First-principles data

[DFT (LDA)] Sr2GeO4 (space group P21/c) (remark: doubtful: it includes the strain energy of another functional's geometry): energy of formation = -2.8 eV per atom
[DFT-PBEsol] CaSnCd2O4 (space group Pmm2): energy of formation = -1.5 eV per atom
[PET-OMat-S (machine-learned potential)] BeAg2SnTeS3 (space group P1): energy of formation = -0.4 eV per atom
[DFT (LDA)] RuPd3Si4 (space group Pm) (remark: doubtful: it includes the strain energy of another functional's geometry): energy of formation = -0.6 eV per atom
[SCAN+rVV10] Ba4Au3 (space group R-3m) (remark: doubtful: it includes the strain energy of another functional's geometry): energy of formation = -0.8 eV per atom
[rev-vdW-DF2] NbTeSeI2 (space group C2/m), two-dimensional (2D) nanosheet, 1 ML: energy of formation = -0.6 eV per atom
[DFT-PBEsol] GeS2 (space group Pc): energy of formation = -0.3 eV per atom [observed: GeS2 (phase not stated): formation enthalpy = -125.4 kJ/mol, or -0.4332 eV/atom (298 K)]
[rSCAN] KNaTa2O6 (space group P4/mmm) (remark: doubtful: it includes the strain energy of another functional's geometry): energy of formation = -2.9 eV per atom
[vdW-DF2] Sc5Ru4In (space group P4/mmm) (remark: doubtful: it includes the strain energy of another functional's geometry): energy of formation = -0.6 eV per atom
[DFT-PBEsol] YScPd (space group P-62m): energy of formation = -0.6 eV per atom
[vdW-DF] NbRuAu (space group Cmcm) (remark: doubtful: it includes the strain energy of another functional's geometry): energy of formation = -0.1 eV per atom
[optB88-vdW] In5N2P3 (space group Cm) (remark: doubtful: it includes the strain energy of another functional's geometry): energy of formation = -0.1 eV per atom
[DFT-HSE06] Ni9GeSb2 (space group P4/mmm): energy of formation = -0.2 eV per atom
[DFT (LDA)] CrFe2Ni5 (space group I4/mmm) (remark: doubtful: it includes the strain energy of another functional's geometry): energy of formation = 0.0 eV per atom
[optPBE-vdW] Al5As3Sb2 (space group Imm2) (remark: doubtful: it includes the strain energy of another functional's geometry): energy of formation = -0.4 eV per atom
[PET-OMat-S (machine-learned potential)] MnPd2Pt2Zn3 (space group Pmmm): energy of formation = -0.5 eV per atom